At the transition-state theory on rev-vdW-DF2//r²SCAN+rVV10 level, the reaction MoO2Cl2 → MoO2Cl(H)* + Cl* (addition of the surface's O-H to its oxo ligand, with what it took from the surface in brackets, in which further bonds part too) on aminated monoclinic HfO2(001), with 3.8 bridging NH2 and 3.8 bridging OH per nm² (1.06 nm² cell, gas at 10 Pa) (remark: this method missed its lab check on sticking probabilities; a lower path may exist; the saddle may be that of another motion; the slab has a lower form; with estimated vibrations) shows a log10 of the rate constant of the reaction from the adsorbed state in s⁻¹ (250 °C) of 2.3.